Relaxed structures from a DFT study of these cases:
- a 2-atom Ru cluster on α-cristobalite SiO2(101) with 4.9 NH2 per nm²
- a single Ru adatom on α-cristobalite SiO2(101) with 4.9 NH2 per nm²
- a 3-atom Ru cluster on α-cristobalite SiO2(101) with 4.9 NH2 per nm²
- a 4-atom Ru cluster on α-cristobalite SiO2(101) with 4.9 NH2 per nm²
- a 5-atom Ru cluster on α-cristobalite SiO2(101) with 4.9 NH2 per nm²
- a 6-atom Ru cluster on α-cristobalite SiO2(101) with 4.9 NH2 per nm²

They can include metastable forms and reference structures, such as a clean host or a free molecule. Learned potentials proposed many of the starting structures, and made any amorphous part.

A slab (H24N8O56Ru4Si32, net moment 2 μB), relaxed in r2SCAN+rVV10 with the first 40 atoms held:
124
Lattice="12.8567 0 0 -2.0524 12.6918 0 0 0 27.6" pbc="T T F"
H 7.08 2.814 2
H 3.353 5.987 2
H -0.375 9.16 2
H 8.755 12.333 2
H 1.73 0.184 2.474
H 10.859 3.357 2.474
H 7.132 6.53 2.474
H 3.405 9.703 2.474
O 5.86 1.102 3.332
O 2.133 4.275 3.332
O 11.262 7.448 3.332
O 7.535 10.621 3.332
Si 6.589 2.542 3.355
Si 2.862 5.715 3.355
Si -0.866 8.888 3.355
Si 8.264 12.061 3.355
Si 2.254 0.294 3.843
O 9.267 0.518 3.774
Si 11.383 3.467 3.843
O 5.539 3.691 3.774
Si 7.656 6.64 3.843
O 1.812 6.864 3.774
Si 3.929 9.813 3.843
O 10.941 10.037 3.774
O 0 2.816 3.898
O 9.129 5.989 3.898
O 5.402 9.162 3.898
O 1.675 12.335 3.898
Si 5.232 0.017 4.345
O 2.383 1.84 4.29
Si 1.505 3.19 4.345
O 11.512 5.013 4.29
Si 10.634 6.363 4.345
O 7.785 8.186 4.29
Si 6.907 9.536 4.345
O 4.058 11.359 4.29
O 7.806 2.578 4.414
O 4.078 5.75 4.414
O 0.351 8.923 4.414
O 9.48 12.096 4.414
Si 9.105 1.723 4.85
Si 5.371 4.89 4.839
Si 10.78 11.241 4.843
O 10.413 2.67 4.863
O 6.673 5.845 4.866
Si 1.653 8.067 4.855
O 2.955 9.024 4.864
O -0.775 12.197 4.863
O 5.271 0.668 5.82
O 1.541 3.802 5.838
O 10.68 6.976 5.835
O 6.913 10.16 5.831
O 5.089 4.29 6.309
O 10.589 10.67 6.336
O 8.922 1.153 6.351
O 1.515 7.508 6.37
Si 4.66 0.474 7.293
Si 0.96 3.65 7.326
O 9.157 5.46 7.291
Si 9.999 6.844 7.303
Si 6.336 10.02 7.325
O 1.804 11.765 7.334
O 0.094 2.296 7.46
O 9.086 8.176 7.485
O 5.563 8.6 7.473
O 3.646 1.689 7.622
O 0.002 4.913 7.637
O 5.321 11.239 7.62
O 7.221 3.821 7.764
Si 5.756 4.464 7.766
Si -1.695 10.896 7.828
Si 9.478 1.38 7.852
Si 2.027 7.745 7.89
O 10.942 0.721 8.031
O -0.238 10.22 7.984
O 5.861 6.038 8.149
O 3.49 7.094 8.146
O 9.635 2.972 8.18
O -1.532 12.47 8.176
O 11.302 6.956 8.35
O 2.155 9.307 8.272
O 5.843 0.501 8.393
Si 12.471 1.09 8.425
O 2.154 3.669 8.418
Si 8.647 4.352 8.427
Si 5.054 7.406 8.419
O 7.543 10.095 8.393
Si 1.272 10.661 8.388
Si 8.86 9.2 8.73
Si 3.471 2.792 8.8
Si -0.289 6.013 8.786
Si 5.12 12.35 8.793
O 8.454 0.651 8.872
O 4.789 3.739 8.858
O 0.985 7.017 8.893
O 10.124 10.221 8.86
Ru 10.785 4.046 9.766
N 1.475 11.305 9.955
N -0.134 1.533 10.068
Ru 9.796 6.531 10.055
N 5.406 7.831 10.088
H 1.307 12.299 10.081
N 8.707 8.338 10.185
H 5.475 8.837 10.241
N 3.229 2.069 10.317
N -0.355 5.141 10.331
N 4.92 11.582 10.302
H 12.156 2.3 10.455
H 0.463 4.555 10.509
H 2.275 1.953 10.635
Ru 7.42 6.753 10.584
H 3.956 11.401 10.562
H 12.635 0.752 10.709
H 5.845 4.507 10.717
Ru 8.576 4.617 10.672
H 1.102 10.787 10.737
H 4.739 7.467 10.761
H 8.944 8.862 11.023
H 3.886 2.189 11.07
H -0.542 5.726 11.139
H 10.843 7.143 11.098
H 5.445 11.935 11.087
N 6.576 4.97 11.249
H 6.343 4.896 12.235

A slab (H24N8O56Ru5Si32, net moment 2 μB), relaxed in r2SCAN+rVV10 with the first 40 atoms held:
125
Lattice="12.8567 0 0 -2.0524 12.6918 0 0 0 27.6" pbc="T T F"
H 7.08 2.814 2
H 3.353 5.987 2
H -0.375 9.16 2
H 8.755 12.333 2
H 1.73 0.184 2.474
H 10.859 3.357 2.474
H 7.132 6.53 2.474
H 3.405 9.703 2.474
O 5.86 1.102 3.332
O 2.133 4.275 3.332
O 11.262 7.448 3.332
O 7.535 10.621 3.332
Si 6.589 2.542 3.355
Si 2.862 5.715 3.355
Si -0.866 8.888 3.355
Si 8.264 12.061 3.355
Si 2.254 0.294 3.843
O 9.267 0.518 3.774
Si 11.383 3.467 3.843
O 5.539 3.691 3.774
Si 7.656 6.64 3.843
O 1.812 6.864 3.774
Si 3.929 9.813 3.843
O 10.941 10.037 3.774
O 0 2.816 3.898
O 9.129 5.989 3.898
O 5.402 9.162 3.898
O 1.675 12.335 3.898
Si 5.232 0.017 4.345
O 2.383 1.84 4.29
Si 1.505 3.19 4.345
O 11.512 5.013 4.29
Si 10.634 6.363 4.345
O 7.785 8.186 4.29
Si 6.907 9.536 4.345
O 4.058 11.359 4.29
O 7.806 2.578 4.414
O 4.078 5.75 4.414
O 0.351 8.923 4.414
O 9.48 12.096 4.414
Si 9.103 1.723 4.844
Si 5.386 4.889 4.834
Si 10.782 11.247 4.836
O 10.415 2.663 4.858
O 6.667 5.869 4.859
Si 1.647 8.063 4.857
O 2.954 9.018 4.871
O -0.77 12.197 4.866
O 5.252 0.673 5.83
O 1.578 3.859 5.825
O 10.607 6.992 5.834
O 6.894 10.091 5.854
O 8.91 1.099 6.316
O 5.278 4.189 6.274
O 10.616 10.697 6.345
O 1.45 7.504 6.37
O 0.428 2.077 7.285
Si 1.107 3.532 7.33
Si 4.894 0.384 7.371
Si 10.178 6.68 7.372
Si 6.461 9.948 7.39
O 2.231 11.584 7.443
O 9.578 5.227 7.528
O 11.155 0.568 7.626
Si 9.69 1.272 7.724
Si 6.035 4.439 7.69
O -0.008 10.25 7.708
O 5.417 11.117 7.737
O 7.517 3.907 7.794
O 3.576 6.973 7.846
O 5.734 8.565 7.764
Si -1.495 10.857 7.766
O 3.779 1.418 7.947
O 0.022 4.608 7.85
O 5.986 6.029 7.943
Si 2.087 7.587 7.855
O 9.179 7.903 7.856
O 9.906 2.787 8.171
O 6.19 0.569 8.32
Si 12.576 1.007 8.263
O 11.538 6.898 8.258
O 7.809 10.118 8.276
O -1.387 12.379 8.312
O 2.368 3.591 8.36
Si 5.072 7.247 8.4
O 2.217 9.106 8.402
Si 1.448 10.525 8.371
O 5.044 3.634 8.71
Si 8.945 4.085 8.712
O 8.826 0.422 8.82
Si 3.688 2.782 8.816
Si -0.208 5.884 8.808
Si 9.066 9.238 8.762
O 10.464 10.032 8.828
Si 5.369 12.318 8.819
O 1.179 6.736 8.904
H 7.137 2.399 9.733
N 12.466 1.685 9.839
H 11.686 2.332 9.929
N 8.022 2.81 10.032
N 1.422 11.133 9.973
H 0.878 11.976 10.106
Ru 8.379 6.721 10.203
N 5.009 7.359 10.152
H 8.649 2.042 10.262
N -0.727 5.266 10.372
N 8.707 8.864 10.423
N 5.126 11.699 10.39
N 3.596 2.489 10.544
H 4.141 7.005 10.546
H 5.169 8.288 10.53
H 12.425 1.028 10.607
H -0.28 4.373 10.574
H 4.178 11.413 10.604
Ru 9.772 5.011 10.71
H 1.2 10.477 10.708
H 3.907 1.569 10.844
H 7.886 9.315 10.808
H 2.686 2.667 10.956
Ru 6.53 5.787 11.042
H -0.498 5.889 11.141
H 9.46 8.93 11.095
H 5.485 12.249 11.159
Ru 5.347 3.818 11.311
Ru 7.846 3.916 11.673

A slab (H24N8O56Ru5Si32), relaxed in r2SCAN+rVV10 with the first 40 atoms held:
125
Lattice="12.8567 0 0 -2.0524 12.6918 0 0 0 27.6" pbc="T T F"
H 7.08 2.814 2
H 3.353 5.987 2
H -0.375 9.16 2
H 8.755 12.333 2
H 1.73 0.184 2.474
H 10.859 3.357 2.474
H 7.132 6.53 2.474
H 3.405 9.703 2.474
O 5.86 1.102 3.332
O 2.133 4.275 3.332
O 11.262 7.448 3.332
O 7.535 10.621 3.332
Si 6.589 2.542 3.355
Si 2.862 5.715 3.355
Si -0.866 8.888 3.355
Si 8.264 12.061 3.355
Si 2.254 0.294 3.843
O 9.267 0.518 3.774
Si 11.383 3.467 3.843
O 5.539 3.691 3.774
Si 7.656 6.64 3.843
O 1.812 6.864 3.774
Si 3.929 9.813 3.843
O 10.941 10.037 3.774
O 0 2.816 3.898
O 9.129 5.989 3.898
O 5.402 9.162 3.898
O 1.675 12.335 3.898
Si 5.232 0.017 4.345
O 2.383 1.84 4.29
Si 1.505 3.19 4.345
O 11.512 5.013 4.29
Si 10.634 6.363 4.345
O 7.785 8.186 4.29
Si 6.907 9.536 4.345
O 4.058 11.359 4.29
O 7.806 2.578 4.414
O 4.078 5.75 4.414
O 0.351 8.923 4.414
O 9.48 12.096 4.414
Si 5.371 4.893 4.831
Si 10.779 11.242 4.835
Si 9.108 1.722 4.858
O 10.413 2.672 4.861
O 6.674 5.847 4.87
Si 1.649 8.065 4.852
O 2.954 9.02 4.87
O -0.772 12.195 4.863
O 5.298 0.672 5.823
O 1.55 3.84 5.829
O 10.609 7.002 5.819
O 6.951 10.088 5.861
O 5.09 4.281 6.296
O 10.576 10.656 6.313
O 8.978 1.144 6.365
O 1.485 7.479 6.358
Si 4.879 0.37 7.345
O 0.497 2.006 7.338
Si 1.085 3.505 7.333
Si 10.114 6.745 7.34
Si 6.546 9.925 7.413
O 2.204 11.576 7.39
O 9.355 5.313 7.461
O 7.296 3.706 7.61
O 5.718 8.544 7.644
O -0.001 10.203 7.601
Si 5.857 4.396 7.705
Si -1.526 10.729 7.734
O 5.519 11.134 7.743
Si 9.645 1.36 7.83
O 3.783 1.458 7.833
O -0.023 4.576 7.821
Si 2.105 7.573 7.846
O 9.062 7.92 7.786
O 11.118 0.702 7.904
O 3.599 6.941 7.893
O 6.023 5.987 8.092
O 9.759 2.913 8.248
O 11.492 6.831 8.206
Si 1.421 10.505 8.308
O -1.458 12.259 8.279
O 6.13 0.508 8.357
Si 12.641 0.97 8.359
O 2.342 3.622 8.354
Si 5.098 7.286 8.402
O 2.23 9.098 8.378
O 7.799 10.009 8.409
Si 8.612 4.06 8.587
O 10.552 9.781 8.746
Si 3.604 2.725 8.822
O 4.925 3.675 8.826
Si -0.221 5.872 8.766
Si 5.351 12.307 8.839
O 8.726 0.546 8.905
O 1.163 6.726 8.868
Si 9.059 9.157 9.067
Ru 8.205 6.256 9.195
N -0.151 1.67 9.927
H 7.014 2.741 9.919
N 1.354 11.133 9.903
H 0.81 11.983 9.998
N 7.922 3.153 10.123
N 5.026 7.595 10.145
H 0.786 1.73 10.317
H 4.906 8.592 10.325
N 3.261 2.103 10.385
H -0.612 4.275 10.396
N -0.682 5.295 10.369
N 5.063 11.665 10.395
H 8.522 2.411 10.468
H 12.08 1.283 10.621
H 4.24 7.121 10.583
H 1.062 10.486 10.623
H 3.897 1.385 10.708
N 9.031 10.036 10.744
H 4.098 11.503 10.651
Ru 9.979 5.732 10.974
Ru 9.125 7.897 11.049
H 9.834 10.6 10.99
H 3.15 2.783 11.126
H -0.094 5.662 11.11
Ru 6.996 7.084 11.149
H 8.181 10.437 11.116
H 5.589 12.012 11.181
Ru 7.866 4.941 11.267

A slab (H24N8O56Ru5Si32, net moment 2 μB), relaxed in PBEsol with the first 40 atoms held:
125
Lattice="12.8567 0 0 -2.0524 12.6918 0 0 0 27.6" pbc="T T F"
H 7.08 2.814 2
H 3.353 5.987 2
H -0.375 9.16 2
H 8.755 12.333 2
H 1.73 0.184 2.474
H 10.859 3.357 2.474
H 7.132 6.53 2.474
H 3.405 9.703 2.474
O 5.86 1.102 3.332
O 2.133 4.275 3.332
O 11.262 7.448 3.332
O 7.535 10.621 3.332
Si 6.589 2.542 3.355
Si 2.862 5.715 3.355
Si -0.866 8.888 3.355
Si 8.264 12.061 3.355
Si 2.254 0.294 3.843
O 9.267 0.518 3.774
Si 11.383 3.467 3.843
O 5.539 3.691 3.774
Si 7.656 6.64 3.843
O 1.812 6.864 3.774
Si 3.929 9.813 3.843
O 10.941 10.037 3.774
O 0 2.816 3.898
O 9.129 5.989 3.898
O 5.402 9.162 3.898
O 1.675 12.335 3.898
Si 5.232 0.017 4.345
O 2.383 1.84 4.29
Si 1.505 3.19 4.345
O 11.512 5.013 4.29
Si 10.634 6.363 4.345
O 7.785 8.186 4.29
Si 6.907 9.536 4.345
O 4.058 11.359 4.29
O 7.806 2.578 4.414
O 4.078 5.75 4.414
O 0.351 8.923 4.414
O 9.48 12.096 4.414
Si 5.388 4.89 4.837
Si 9.104 1.722 4.858
O 10.422 2.663 4.875
O 6.673 5.872 4.874
Si 1.649 8.061 4.871
O 2.96 9.017 4.887
Si 10.786 11.247 4.851
O -0.761 12.197 4.884
O 5.224 0.665 5.846
O 1.589 3.833 5.848
O 10.603 7.001 5.841
O 6.896 10.07 5.872
O 8.896 1.116 6.346
O 5.27 4.175 6.273
O 1.44 7.51 6.394
O 10.615 10.716 6.378
O 0.451 2.045 7.339
Si 4.891 0.405 7.408
Si 1.117 3.514 7.364
Si 10.18 6.644 7.379
Si 6.447 9.959 7.413
O 9.624 5.165 7.501
O 2.238 11.595 7.522
O 11.141 0.569 7.639
Si 6.047 4.469 7.676
O 5.431 11.166 7.73
Si 9.68 1.291 7.761
O 7.524 3.901 7.766
O 5.665 8.61 7.824
O -0.015 10.277 7.773
Si -1.517 10.862 7.821
O 0.013 4.598 7.851
O 6.006 6.082 7.86
O 3.551 6.951 7.893
Si 2.062 7.583 7.896
O 9.124 7.839 7.882
O 3.786 1.44 8.025
O 9.914 2.798 8.244
O 6.206 0.62 8.335
Si 12.542 1.016 8.331
O 11.532 6.902 8.276
O 7.796 10.096 8.32
O 2.357 3.598 8.431
Si 5.059 7.243 8.421
O -1.44 12.367 8.438
O 2.203 9.101 8.462
Si 1.444 10.535 8.45
O 5.042 3.71 8.716
Si 8.918 4.114 8.747
Si -0.23 5.861 8.835
Si 9.045 9.193 8.797
O 8.829 0.443 8.886
Si 3.713 2.825 8.88
O 10.453 9.975 8.859
Si 5.362 12.34 8.85
O 1.157 6.725 8.955
H 7.089 2.559 9.794
N 12.36 1.744 9.884
H 11.521 2.341 9.902
Ru 8.419 6.67 9.982
N 8.036 2.879 10.06
N 1.443 11.117 10.067
H 8.611 2.039 10.201
N 5.029 7.301 10.184
H 0.887 11.961 10.219
N -0.764 5.202 10.39
N 8.689 8.746 10.447
N 5.069 11.697 10.408
H -0.365 4.258 10.513
N 3.716 2.6 10.636
H 4.183 6.878 10.586
H 5.138 8.238 10.587
H 4.089 11.456 10.59
H 12.32 1.103 10.678
Ru 9.781 5.054 10.768
H 1.221 10.439 10.795
H 4 1.663 10.946
Ru 6.589 5.819 10.892
H 7.842 9.147 10.857
H 2.829 2.83 11.094
H 9.444 8.773 11.136
H -0.458 5.766 11.19
H 5.433 12.231 11.198
Ru 5.488 3.883 11.361
Ru 7.93 3.979 11.7

A slab (H24N8O56Ru5Si32, net moment 2 μB), relaxed in rev-vdW-DF2 with the first 40 atoms held:
125
Lattice="12.8567 0 0 -2.0524 12.6918 0 0 0 27.6" pbc="T T F"
H 7.08 2.814 2
H 3.353 5.987 2
H -0.375 9.16 2
H 8.755 12.333 2
H 1.73 0.184 2.474
H 10.859 3.357 2.474
H 7.132 6.53 2.474
H 3.405 9.703 2.474
O 5.86 1.102 3.332
O 2.133 4.275 3.332
O 11.262 7.448 3.332
O 7.535 10.621 3.332
Si 6.589 2.542 3.355
Si 2.862 5.715 3.355
Si -0.866 8.888 3.355
Si 8.264 12.061 3.355
Si 2.254 0.294 3.843
O 9.267 0.518 3.774
Si 11.383 3.467 3.843
O 5.539 3.691 3.774
Si 7.656 6.64 3.843
O 1.812 6.864 3.774
Si 3.929 9.813 3.843
O 10.941 10.037 3.774
O 0 2.816 3.898
O 9.129 5.989 3.898
O 5.402 9.162 3.898
O 1.675 12.335 3.898
Si 5.232 0.017 4.345
O 2.383 1.84 4.29
Si 1.505 3.19 4.345
O 11.512 5.013 4.29
Si 10.634 6.363 4.345
O 7.785 8.186 4.29
Si 6.907 9.536 4.345
O 4.058 11.359 4.29
O 7.806 2.578 4.414
O 4.078 5.75 4.414
O 0.351 8.923 4.414
O 9.48 12.096 4.414
Si 5.387 4.886 4.846
Si 9.104 1.72 4.866
O 10.424 2.664 4.884
O 6.675 5.87 4.884
Si 1.647 8.058 4.874
O 2.962 9.017 4.898
Si 10.784 11.242 4.856
O -0.761 12.197 4.894
O 5.239 0.675 5.846
O 1.585 3.847 5.845
O 10.609 6.994 5.848
O 6.909 10.1 5.864
O 5.263 4.168 6.284
O 8.902 1.1 6.352
O 1.426 7.484 6.388
O 10.611 10.674 6.371
O 0.425 2.055 7.324
Si 4.865 0.393 7.398
Si 1.098 3.525 7.359
Si 10.168 6.652 7.386
Si 6.429 9.946 7.395
O 9.601 5.175 7.537
O 2.191 11.584 7.469
O 11.148 0.534 7.672
Si 6.04 4.427 7.699
O 5.669 8.562 7.734
O 5.381 11.129 7.727
Si 9.681 1.26 7.776
O 7.517 3.845 7.797
O -0.01 4.61 7.849
O -0.018 10.183 7.777
Si -1.505 10.819 7.81
O 6.032 6.038 7.924
O 3.559 6.89 7.853
Si 2.08 7.557 7.878
O 9.114 7.858 7.865
O 3.748 1.433 7.991
Si 12.575 0.981 8.318
O 9.916 2.768 8.269
O 11.512 6.908 8.307
O 7.758 10.091 8.335
O 6.16 0.58 8.369
O 2.336 3.607 8.433
Si 5.058 7.222 8.396
O 2.262 9.084 8.42
Si 1.454 10.496 8.418
O -1.378 12.346 8.367
O 5.028 3.672 8.738
Si 8.918 4.082 8.772
Si -0.231 5.871 8.846
Si 9.024 9.196 8.799
O 8.807 0.403 8.879
Si 3.681 2.804 8.876
O 10.429 9.994 8.872
Si 5.336 12.302 8.856
O 1.164 6.731 8.956
H 7.088 2.477 9.846
N 12.465 1.65 9.909
H 11.645 2.256 10.019
N 1.464 11.085 10.037
N 8.02 2.825 10.118
Ru 8.353 6.627 10.067
N 5 7.342 10.16
H 0.921 11.935 10.199
H 8.613 2.003 10.275
N -0.739 5.216 10.412
N 5.078 11.636 10.416
H 5.154 8.282 10.538
N 8.665 8.742 10.453
N 3.648 2.526 10.625
H -0.297 4.303 10.577
H 4.124 6.985 10.557
H 4.11 11.376 10.621
H 12.477 0.977 10.675
Ru 9.754 5.01 10.819
H 1.251 10.41 10.77
H 3.96 1.59 10.909
H 7.837 9.177 10.865
Ru 6.528 5.772 11.012
H 2.74 2.702 11.066
H 9.428 8.778 11.132
H -0.48 5.819 11.199
H 5.465 12.148 11.208
Ru 5.415 3.833 11.461
Ru 7.901 3.913 11.786

A slab (H24N8O56Ru5Si32), relaxed in PBEsol with the first 40 atoms held:
125
Lattice="12.8567 0 0 -2.0524 12.6918 0 0 0 27.6" pbc="T T F"
H 7.08 2.814 2
H 3.353 5.987 2
H -0.375 9.16 2
H 8.755 12.333 2
H 1.73 0.184 2.474
H 10.859 3.357 2.474
H 7.132 6.53 2.474
H 3.405 9.703 2.474
O 5.86 1.102 3.332
O 2.133 4.275 3.332
O 11.262 7.448 3.332
O 7.535 10.621 3.332
Si 6.589 2.542 3.355
Si 2.862 5.715 3.355
Si -0.866 8.888 3.355
Si 8.264 12.061 3.355
Si 2.254 0.294 3.843
O 9.267 0.518 3.774
Si 11.383 3.467 3.843
O 5.539 3.691 3.774
Si 7.656 6.64 3.843
O 1.812 6.864 3.774
Si 3.929 9.813 3.843
O 10.941 10.037 3.774
O 0 2.816 3.898
O 9.129 5.989 3.898
O 5.402 9.162 3.898
O 1.675 12.335 3.898
Si 5.232 0.017 4.345
O 2.383 1.84 4.29
Si 1.505 3.19 4.345
O 11.512 5.013 4.29
Si 10.634 6.363 4.345
O 7.785 8.186 4.29
Si 6.907 9.536 4.345
O 4.058 11.359 4.29
O 7.806 2.578 4.414
O 4.078 5.75 4.414
O 0.351 8.923 4.414
O 9.48 12.096 4.414
Si 5.377 4.891 4.846
Si 10.783 11.243 4.846
Si 9.111 1.721 4.872
O 10.42 2.673 4.877
O 6.679 5.852 4.885
Si 1.65 8.063 4.867
O 2.96 9.02 4.886
O -0.764 12.196 4.88
O 5.278 0.664 5.836
O 1.555 3.852 5.83
O 10.602 6.996 5.83
O 6.937 10.068 5.88
O 5.122 4.275 6.324
O 10.57 10.675 6.339
O 8.978 1.16 6.394
O 1.468 7.493 6.387
O 0.453 2.026 7.328
Si 1.05 3.529 7.329
Si 4.849 0.391 7.368
Si 10.073 6.773 7.353
Si 6.505 9.953 7.436
O 9.28 5.358 7.503
O 2.18 11.589 7.455
O 7.31 3.772 7.745
O 9.023 7.988 7.741
O 5.63 8.602 7.713
O -0.032 10.217 7.677
O 5.497 11.197 7.717
O 3.746 1.493 7.836
Si 5.853 4.432 7.761
O -0.077 4.607 7.774
Si -1.555 10.769 7.779
Si 9.627 1.39 7.876
Si 2.053 7.576 7.899
O 11.096 0.707 7.984
O 3.548 6.935 7.967
O 5.994 6.047 8.103
O 11.447 6.88 8.237
O 9.778 2.944 8.293
O -1.46 12.302 8.331
O 6.102 0.564 8.384
Si 12.627 1.015 8.402
O 2.289 3.658 8.379
Si 1.393 10.521 8.387
Si 5.044 7.324 8.479
O 2.189 9.1 8.457
O 7.744 10.043 8.465
Si 8.655 4.097 8.741
Si 3.562 2.758 8.839
Si -0.292 5.865 8.777
O 10.492 9.848 8.803
O 4.878 3.724 8.868
O 1.099 6.719 8.92
Si 5.318 12.336 8.856
O 8.696 0.578 8.956
Si 9.012 9.162 9.081
Ru 8.131 6.396 9.181
H 7.035 2.623 9.855
N -0.111 1.762 9.955
N 1.353 11.151 9.99
H 0.795 12.005 10.083
N 7.882 3.105 10.179
N 4.931 7.629 10.23
H 0.861 1.817 10.293
H -0.672 4.157 10.298
N -0.81 5.186 10.332
N 3.198 2.124 10.402
H 4.786 8.636 10.4
N 4.99 11.651 10.393
H 8.498 2.41 10.607
H 3.998 11.522 10.611
H 3.84 1.394 10.719
H 12.161 1.355 10.687
H 4.142 7.134 10.661
H 1.056 10.493 10.712
Ru 9.825 5.564 10.827
N 8.996 9.905 10.827
Ru 9.136 7.777 10.956
H 9.801 10.494 11.044
H 3.114 2.815 11.149
Ru 7.625 4.985 11.105
H -0.272 5.545 11.127
Ru 6.911 7.168 11.084
H 8.143 10.277 11.242
H 5.496 11.999 11.203

A slab (H24N8O56Ru5Si32), relaxed in rev-vdW-DF2 with the first 40 atoms held:
125
Lattice="12.8567 0 0 -2.0524 12.6918 0 0 0 27.6" pbc="T T F"
H 7.08 2.814 2
H 3.353 5.987 2
H -0.375 9.16 2
H 8.755 12.333 2
H 1.73 0.184 2.474
H 10.859 3.357 2.474
H 7.132 6.53 2.474
H 3.405 9.703 2.474
O 5.86 1.102 3.332
O 2.133 4.275 3.332
O 11.262 7.448 3.332
O 7.535 10.621 3.332
Si 6.589 2.542 3.355
Si 2.862 5.715 3.355
Si -0.866 8.888 3.355
Si 8.264 12.061 3.355
Si 2.254 0.294 3.843
O 9.267 0.518 3.774
Si 11.383 3.467 3.843
O 5.539 3.691 3.774
Si 7.656 6.64 3.843
O 1.812 6.864 3.774
Si 3.929 9.813 3.843
O 10.941 10.037 3.774
O 0 2.816 3.898
O 9.129 5.989 3.898
O 5.402 9.162 3.898
O 1.675 12.335 3.898
Si 5.232 0.017 4.345
O 2.383 1.84 4.29
Si 1.505 3.19 4.345
O 11.512 5.013 4.29
Si 10.634 6.363 4.345
O 7.785 8.186 4.29
Si 6.907 9.536 4.345
O 4.058 11.359 4.29
O 7.806 2.578 4.414
O 4.078 5.75 4.414
O 0.351 8.923 4.414
O 9.48 12.096 4.414
Si 9.109 1.718 4.878
O 10.422 2.672 4.887
Si 5.376 4.889 4.852
O 6.681 5.851 4.896
Si 1.647 8.06 4.87
O 2.961 9.018 4.897
Si 10.78 11.239 4.852
O -0.763 12.195 4.889
O 5.285 0.672 5.838
O 1.557 3.853 5.835
O 10.605 7.003 5.832
O 6.948 10.092 5.874
O 5.116 4.257 6.326
O 10.559 10.647 6.338
O 8.96 1.139 6.394
O 1.441 7.467 6.379
O 0.447 2.019 7.331
Si 1.043 3.525 7.335
Si 4.84 0.387 7.366
Si 10.076 6.769 7.357
Si 6.497 9.944 7.424
O 2.168 11.581 7.433
O 9.307 5.338 7.511
O 7.316 3.743 7.745
O 5.642 8.566 7.653
O -0.024 10.161 7.653
O 5.461 11.166 7.724
O 3.728 1.485 7.833
Si 5.855 4.402 7.762
O -0.091 4.605 7.779
O 9.017 7.971 7.762
Si -1.543 10.735 7.77
O 11.101 0.653 7.946
Si 9.632 1.353 7.871
O 3.552 6.887 7.904
Si 2.061 7.55 7.879
O 6.006 6.019 8.114
O 9.794 2.91 8.294
O 11.444 6.88 8.258
O -1.424 12.279 8.301
O 6.086 0.548 8.402
Si 12.628 0.975 8.385
O 2.277 3.651 8.399
Si 5.037 7.301 8.434
O 2.232 9.081 8.421
Si 1.403 10.49 8.361
O 7.728 10.037 8.467
Si 8.67 4.074 8.73
Si -0.288 5.864 8.79
O 10.499 9.837 8.813
Si 3.553 2.744 8.852
O 4.879 3.703 8.875
O 1.113 6.714 8.924
Si 5.306 12.313 8.865
O 8.698 0.542 8.954
Si 9.007 9.17 9.095
Ru 8.115 6.366 9.226
H 7.069 2.595 9.905
N -0.161 1.691 9.959
N 1.345 11.097 9.977
H 0.772 11.936 10.093
N 7.913 3.1 10.199
N 4.899 7.641 10.179
H 0.788 1.742 10.348
H -0.656 4.171 10.348
H 4.773 8.651 10.338
N 3.206 2.098 10.417
N -0.781 5.197 10.36
N 4.997 11.626 10.41
H 8.546 2.423 10.632
H 4.094 7.167 10.603
H 12.068 1.289 10.656
H 3.848 1.366 10.727
H 1.071 10.419 10.688
H 4.014 11.492 10.655
N 8.973 9.951 10.83
Ru 9.825 5.572 10.905
Ru 9.122 7.795 10.996
H -0.239 5.569 11.145
Ru 6.885 7.162 11.132
H 9.774 10.537 11.069
H 3.118 2.78 11.172
Ru 7.616 4.97 11.193
H 8.113 10.325 11.228
H 5.526 11.961 11.211
